Crystal  Space group  Theory  Remark  Formation energy [eV per atom]
As2Be4CsP  C2/m  GGA-PBEsol  doubtful: it relaxed to a cell whose proportions differ from the given one's by over 8%  -0.22
GaLuSn2  P4/nmm  r²SCAN  -  -0.32
Al3CoNi2Ru2  R3m  HSE  doubtful: it includes the strain energy of another functional's geometry  -0.63
Ga2In3Sb5  C2  r²SCAN  -  -0.23
K2BaTa2O7  I4/mmm  r²SCAN  -  -2.99
B6Co2HfZr  C2/m  MACE-MPA-0 (machine-learned potential)  -  -0.66
CoFe5Pt6  Cmmm  GGA-PBEsol  -  -0.20
AgMo2O8Sc  P-3m1  r²SCAN  -  -2.25
La4PTe3  Cmmm  HSE  doubtful: it includes the strain energy of another functional's geometry  -1.86
TaSn3S2Se6  P3m1  r2SCAN+D3(BJ)  -  -0.57
CoFePb  P6_3/mmc  r²SCAN  -  0.50
Rb2HgSnSe4  I-42m  SevenNet-l3i5 (machine-learned potential)  -  -0.74